compound	case	method	remark	r(Si_attacked–S_molecule) [angstrom]
Si30C10O55H30 model of organosilicate glass (SiCOH) with a methyl-to-silicon ratio of 1:3	reaction Si-CH3 + H2S → Si-SH + CH4 of one molecule with one Si-CH3 bond, product of attack on Si bonded to 3 O and 1 C, at one 1.84 Å bond chosen for a low-energy TS, the leaving C linked to 3 H and 1 Si with angles of 111°, 111° and 111° to that bond	r2SCAN+rVV10	the glass is a bond-switching model	2.12